DFT results

tetragonal SrTiO3 (I4/mcm, no. 140), substitutional Mo on the Ti site, charge +2, atom: Ti with 6 O at 1.93 to 1.98 Å, 5.5 Å from the defect by PBEsol ΔSCF on r²SCAN geometries (remark: such values missed their lab check, which had only other elements) → Ti 2p core-level shift relative to the perfect crystal 0.06 eV